TiSi (Pnma), Co on Si's site
functional: PBEsol on r²SCAN geometries
remark: not checked against measurements
Co impurity formation energy, referenced to bulk Co and bulk Si: 1.26 eV

alpha-Al$_2$O$_3$ (R$\bar{3}$c, #167), vacancy-carbon pair (Va$_{\mathrm{Al}}$–C$_{\mathrm{Al}}$), charge +2, spin 2, about C1 symmetry, nucleus: C with 3 O at 1.28 to 1.29 Å, part of the defect, 6.86 Å from the atom with the most spin
functional: DD-PBE0 on HSE06 geometries
remark: the ground state is unsure
¹³C Fermi contact term a: 0.02 MHz
axial component b of the carbon-13 hyperfine tensor (A∥ = a + 2b): 0.24 MHz
spin density integrated over the atom's Voronoi cell: 0.000 electrons

single Cd atom on freestanding 1T-HfSe$_2$ monolayer with two Se vacancies at nearest sites on opposite faces, at its deepest site
functional: r²SCAN+rVV10
normal distance to the central plane of the 2D layer: 1.87 Å
Bader partial charge of cadmium: -0.01 e
shortest Cd-Hf distance: 3.09 Å

the aqueous cleavage of the Si-O bond of Si(OH)3-OSi(NH2)3 (a cluster model of silicon oxynitride) by F⁻, 3 further explicit waters, etchant at 1 mol/L, associative path
functional: ωB97M-V/SMD//B3LYP-D4
remark: this method missed its lab check
reactant-complex free energy at 25 °C, referenced to the free reactants: 15.0 kJ mol⁻¹
first transition-state free energy referenced to the reactants at infinite separation (silicon–fluorine bond formation, 25 °C): 45.0 kJ mol⁻¹
free energy of the adduct intermediate relative to the isolated reactants at 25 °C: 34.1 kJ mol⁻¹
free energy of the second transition state (Si–O bond breaking) relative to the isolated reactants at 25 °C: 59.2 kJ mol⁻¹
relative free energy of the product complex (PC) at 25 °C, with the sum of the isolated reactants set to zero: 31.9 kJ mol⁻¹

amorphous 1:1:4 indium-gallium-zinc oxide, In atom (bonded to 4 O and 1 H; to 4 O without the defect; 2.06 Å from the defect) at interstitial H (charge -1; as H on metal; nearest metals In at 1.8 Å, In at 2.1 Å, Zn at 2.2 Å, Zn at 2.4 Å and Zn at 3.2 Å)
functional: r2SCAN meta-GGA
remark: such values missed their lab check, which had only other elements; a learned potential made the glass; usually not the lowest form at this charge
¹¹⁵In quadrupolar coupling constant C_Q: -140 MHz
asymmetry η$_Q$ of the quadrupole coupling tensor: 0.29

an O vacancy in amorphous In-Sn-Zn oxide (In:Sn:Zn = 1:1:1)
functional: HSE06 hybrid DFT
remark: a learned potential made the glass; probably too shallow; leaves out levels buried in the valence band; some of its traps are shallow in r2SCAN, and may ionise in a larger cell
std. dev. over sites of the occupied defect KS level, charge 0: 0.32 eV

the reactant complex of the gas-phase ligand exchange InF3 + SiCl(CH3)3 → InClF2 + SiF(CH3)3, singlet
functional: ωB97X-D3(BJ)
entropy relative to the separated reactants at 298 K and 1 bar: -145.4 J/(mol K)
net charge of the first reactant fragment from Hirshfeld population analysis: -0.30 e

grain boundary diffusion of P along the Σ5 (310)[001] symmetric tilt grain boundary in fcc Ir
functional: DFT (PBEsol)
remark: the same calculation in r2SCAN missed its lab check
segregation energy from the Ir lattice interior, most stable bulk site as reference (negative = stable segregation): -2.26 eV

4H-SiC (P63mc), N on C's site next to Ti on Si's site, in its lowest form at each charge
functional: r2SCAN meta-GGA
remark: not checked against measurements
algebraically smallest eigenvalue of P$_{ij}$, the elastic dipole tensor, in the +1 charge state with E$_F$ at the valence-band edge (positive if the crystal expands): -4.2 eV
intermediate principal value of the elastic dipole tensor (positive = expansive) for charge state +1, Fermi level at the VBM: 4.4 eV
largest elastic dipole eigenvalue at charge +1, Fermi energy at the valence-band maximum (positive if the lattice expands): 10.0 eV

adsorbate-free NiAl(110), ordered monolayer of the thiol C11H22S (R-SH → RS* + ½ H2, R = undec-10-enyl)
functional: optB88-vdW on rev-vdW-DF2 geometries
remark: not checked against measurements; a small difference, which magnifies errors
reaction energy per additional molecule as coverage goes from 3.46 to 4.33 nm⁻² (negative if favourable): -2.2 eV

interstitial C near the interface of nitrided SiO2 on the polar faces of 4H-SiC, 5.6 Å into the amorphous SiO2 from interface 1, the Si face, (0001), of 4H-SiC against nitrided SiO2, bonded to 1 O + 1 Si at charge +2, bonded to 1 O + 2 Si at charge -1
functional: TASK
remark: one site in one model; one charge is only metastable; includes a wider rearrangement of the stack; not converged with the cell's size; the same calculation in HSE06 missed its lab check
thermodynamic transition level ε(+2/+1) relative to the 4H-SiC valence band maximum: -1.05 eV

HCOOH* → HCO* + OH* on CH$_3$-precovered Ru(0001) (5.9 CH$_3$/nm²), 1.02 nm² cell
functional: harmonic transition-state theory on rev-vdW-DF2
remark: this method missed its lab check on clean surfaces' barriers; an adsorbed state may be short-lived
lg(k$_{rev}$/s⁻¹) at 300 °C, site-normalised, unit coverages: 6.2

a Si vacancy near the interface of HfO2/SiO2 on Si(001), 7.2 Å into the Si from interface 1, the upper (001) face of Si against SiO2, at a site bonded to 4 Si
functional: HSE06 hybrid DFT
remark: one site in one model; one charge is only metastable; a nearby site is lower; a lower state of another sort isn't counted; this method missed its lab check
E(+2/+1) − E$_V$, with E$_V$ of Si: -0.12 eV
separation of the Si conduction-band bottom from the +2/+1 charge-state transition level, E$_{CBM}$ − ε: 1.25 eV
E$_t$ − E$_v$ (+2/+1), a-SiO$_2$: 3.85 eV
E$_C$ − E$_t$ (+2/+1, a-SiO$_2$): 3.62 eV
E$_t$ − E$_v$ (+2/+1), a-HfO$_2$: 3.09 eV
E$_C$ − E$_t$ (+2/+1, a-HfO$_2$): 2.46 eV

cubic HfC (Fm$\bar{3}$m, #225), antimony in an interstitial position (Sb$_{\mathrm{i}}$)
functional: RPBE on r²SCAN geometries
remark: not checked against measurements; it pushes an atom of C off its site
heat of solution of Sb from bulk antimony: 9.36 eV

amorphous In-Ga mixed oxide with a molar In-to-Ga ratio of 2:1, O atom (bonded to 4 In; 2.56 Å from the defect) at an O vacancy holding one H (charge +1; as H on metal; the missing O was bonded to 4 In; nearest metals In at 2.2 Å, In at 2.2 Å, In at 2.5 Å, In at 2.6 Å and Ga at 3.6 Å)
functional: LAK on r²SCAN geometries
remark: such values missed their lab check; a learned potential made the glass
C_Q(¹⁷O): 3.37 MHz

amorphous Ga-Zn mixed oxide with a molar Ga-to-Zn ratio of 1:1, Ga atom (bonded to 4 O; 3.78 Å from the defect) at an O vacancy holding one H (charge +1; as H on metal; the missing O was bonded to 2 Ga and 1 Zn; nearest metals Ga at 1.8 Å, Zn at 2.1 Å, Ga at 2.8 Å, Zn at 2.9 Å and Ga at 3.2 Å)
functional: LAK on r²SCAN geometries
remark: such values missed their lab check; a learned potential made the glass
NQCC C_Q for Ga-71: -6.1 MHz

reaction Sc(MeCp)3* → Sc(MeCp)2* + (MeCp)* on Al/Sc-terminated Al3Sc(111) precovered with 3.4 C2H5 per nm², 2.03 nm² cell
functional: harmonic transition-state theory on rev-vdW-DF2
remark: this method missed its lab check on clean surfaces' barriers; the surface itself rearranges; the layer rearranges into a higher form than its reference, and a lower one may exist; the barrier may be too high, as the path starts above the reactants' lowest state; only an estimate, as no saddle converged; may be too fast, as any rise to the separated fragments isn't counted
log10 of the forward rate constant in s⁻¹ at 200 °C: -1.8
log10 of the forward rate constant in s⁻¹ at 300 °C: 0.6
log10 of the forward rate constant in s⁻¹ at 400 °C: 2.4

HfZrO4 (Pc), Y on Zr's site next to interstitial H, polar orthorhombic phase, Hf and Zr in alternate (001) planes, charge -1, spin 1/2, about C1 symmetry, nucleus: Zr with 7 O at 2.04 to 2.31 Å, 3.55 Å from the atom with the most spin
functional: PBEsol on HSE06 geometries
remark: hardly checked against measurements for such a metal; this charge is never the stable one; much of the isotropic part may be the PAW potential's error; the isotropic part is numerically unsure by about 3 MHz; the orbital term is left out, and may be large; the isotropic part lacks core polarization
isotropic ⁹¹Zr HFCC: -9.43 MHz

a bilayer of H-WSTe (S-W-Te from the bottom) in AbA CaC stacking, sites lettered from the bottom, anions in capitals
functional: r²SCAN+rVV10
remark: rough, as the gap is nearly or fully closed
interlayer distance between facing atomic planes: 3.400 Å
rigid-layer shear mode frequency: 12.0 cm^-1
interlayer breathing mode frequency in the rigid-layer approximation: 24.7 cm^-1

cubic Sc2O3 (Ia-3), F on O's site next to Zr on Sc's site, in its lowest form at each charge
functional: HSE06 hybrid DFT
remark: the supercell may bias an open shell's anisotropy; not checked against measurements
E$_f$(strained) − E$_f$(unstrained) for q = -1 at E$_F$ = E$_{VBM}$, hydrostatic ΔV/V$_0$ = -1.5%: 168 meV
E$_f$(strained) − E$_f$(unstrained) for q = -1 at E$_F$ = E$_{VBM}$, hydrostatic ΔV/V$_0$ = +1.5%: -168 meV
formation energy relative to the unstrained crystal at -2% biaxial strain in the (001) plane, most stable orientation, defect charge -1, Fermi energy at the valence band edge: 184 meV
formation energy relative to the unstrained crystal at +2% biaxial strain in the (001) plane, most stable orientation, defect charge -1, Fermi energy at the valence band edge: -353 meV
change in defect formation energy at -1% strain under uniaxial stress along [110] for charge state -1, most favorable orientation, Fermi level at the VBM: 19 meV
change in defect formation energy at +1% strain under uniaxial stress along [110] for charge state -1, most favorable orientation, Fermi level at the VBM: -86 meV

BN (F-43m), B on N's site, charge +1, spin 1/2, about Cs symmetry, nucleus: B with 4 N at 1.55 to 1.57 Å, 4.0 Å from the atom with the most spin, mean of 2 alike
functional: HSE06 hybrid DFT
remark: the ground state is unsure; in a test radical the isotropic part was over 25% off the all-electron value
isotropic hyperfine parameter a for ¹¹B: 6.66 MHz
dipolar hyperfine coupling T of ¹¹B (A∥ = a$_{iso}$ + 2T): 1.80 MHz

Ge (Fd$\bar{3}$m, #227), ordered alloy with Si substituting for 1 of 16 Ge atoms, neutral Ge15Si cell of symmetry R3m, in tension along [111], other stresses relaxed
functional: r2SCAN meta-GGA
strain energy at 1% tensile strain: 1.1 meV/atom
strain energy at 2.5% tensile strain: 6.8 meV/atom
strain energy at 5% tensile strain: 26.0 meV/atom
strain energy at 7.5% tensile strain: 55.4 meV/atom
strain energy at 10% tensile strain: 93.1 meV/atom
strain energy at 12.5% tensile strain: 137.7 meV/atom

AlN, palladium substituting for aluminum (Pd$_{\mathrm{Al}}$), charge -2, spin 1/2, about Cs symmetry, nucleus: N with 3 Al at 1.79 to 1.82 Å and 1 Pd at 2.20 Å, 2.2 Å from the atom with the most spin, mean of 2 alike
functional: PBEsol on HSE06 geometries
isotropic hyperfine parameter A$_{iso}$ of ¹⁴N: 2.80 MHz
nitrogen-14 anisotropic hyperfine parameter (A∥ − a)/2: 3.22 MHz
quadrupolar coupling constant C$_Q$ for nitrogen-14: 1.16 MHz
spin density integrated over the atom's Voronoi cell: 0.065 electrons

clean C54 TiSi$_2$(001) surface, F atom (bonded to C, and to Ti of the surface) of intact adsorbed CF3, coverage 0.64 per nm²
functional: RPBE ΔSCF on r²SCAN+rVV10 geometries
remark: not checked against measurements; the thin slab distorts; the surface is metastable, as it has a lower form
ΔBE(F 1s) vs. F bonded to H in HF(g) (adsorbate-free surface work function Φ added): -3.54 eV